Simulation summary

aqueous [Cr(H2PO4)(H2O)5]²⁺ (octahedral, quartet, ligand bound by 1 phosphoryl O, protonated at phosphoryl O ×2; ligand, in any protonation state: phosphate) was studied in B3LYP-D4/C-PCM with no outer waters, where its bond length from Cr to the ligand's phosphoryl O equals 1.921 Å, its r$_{min}$(Cr–O$_{water}$) equals 2.000 Å and its d$_{max}$(Cr–OH2) equals 2.021 Å.